Simulation summary

## F2 adsorbed on bare α-quartz SiO2(0001) with siloxane-bridge termination, molecular adsorbate, areal density 0.70 nm⁻²
HSE06-D3//r2SCAN+rVV10 results
remark: not checked against measurements
E_ads (negative for stable adsorption): -0.06 eV